Computed values

Within rev-vdW-DF2//r²SCAN+rVV10, the reaction Ta-O-H* + ZnEt2 → Ta-O-ZnEt* + C2H6 (next cycle's ligand exchange; following O-H* + TaCl5 → O-TaCl4* + HCl and then O-TaCl4* + H2O → O-TaCl3(OH)* + HCl and then O-TaCl3(OH)* + H2O → O-TaCl2(OH)2* + HCl and then O-TaCl2(OH)2* + H2O → O-TaCl(OH)3* + HCl and then O-TaCl(OH)3* + H2O → O-Ta(OH)4* + HCl; the grafted Ta is bonded to one O and one OH of the surface) on α-cristobalite SiO2(101) surface with 4.9 single silanol groups/nm² (1.63 nm² surface cell) (remark: r2SCAN+rVV10 missed its lab check on barriers) is found to have an energy barrier relative to the adsorbed reactants of 0.26 eV, a transition-state energy relative to the separated reactants of -0.35 eV, an Ea,rev from an intermediate of 1.27 eV and an overall activation energy (maximum energy increase from any state to any later state, including desorption) of 0.26 eV.